First-principles data

HSE12s run on NiAgIn4 (P4/nbm), 1/1 SL finished: average DOS within approximately ±0.4 eV of the Fermi level = 0.365 states/eV per atom
DFT (PBEsol) run on BaSrAg4Al2 (Amm2), 1/1 SL finished: average DOS within approximately ±0.4 eV of the Fermi level = 0.567 states/eV per atom
DFT (PBEsol) run on Ti2Pd2SiGe (Pmc21), 4/4 SL finished: volume per atom = 14.8 Å³ per atom
r2SCAN+D3(BJ) run on HfTiZr2S2Se6 (Pm), 1/1 SL finished: mean interatomic distance between hafnium and its 6 nearest neighbouring atoms = 2.631 Å, mean interatomic distance between titanium and its 6 nearest neighbouring atoms = 2.561 Å